DFT results

LaGa3O6 in C2/c, wavelength: 213, thickness: 1200, diameter: 40, bias: 3, gap: HSE06, bands: semilocal, electron mobility: 122
functional: AMSET (on r2SCAN's bands)
remark: with an input set by hand
mobility of holes in the photodiode: 2.4 cm²/(V s)